Computed values

intermetallic Nb6CoRh (space group P-4m2, No. 115) was studied in MACE-MPA-0 (machine-learned potential) (remark: without LO-TO splitting), where its maximum zone-center phonon frequency (no LO-TO splitting) equals 268 cm^-1.
ordered PbS0.4Se0.2Te0.4 (space group C2/m, No. 12) was studied in r²SCAN, where its volume equals 30.3 Å3/atom.